First-principles data

thallium lutetium selenide TlLuSe2 (R-3m) by HSE -> computed least direct gap 2.51 eV
Cs2CaSnCl6 (Fm-3m) by r²SCAN+rVV10 -> volume 32.5 Å³/atom
cubic perovskite Rh3ScB by r²SCAN -> density 8.83 g/cm³, energy above competing phases -99 meV/atom, states at Fermi level 0.65 per eV per atom
magnesium nickel phosphide Mg2Ni3P (R-3m) by GGA-PBE -> density 5.44 g/cm³, energy above competing phases -41 meV/atom, cohesive energy 3.95 eV/atom, states at Fermi level 0.59 per eV per atom
VCaHO2 (C2/c) by r²SCAN -> volume 10.5 Å³/atom
scandium magnesium hydride ScMg2H7 (I4/mmm) by r²SCAN -> formation energy -0.32 eV/atom
sodium manganese chloride Na2Mn3Cl8 (R-3m) by HSE -> magnetic moment 0.38 μB/atom
Lu4B2O9 (P21/c) by HSE -> volume 11.4 Å³/atom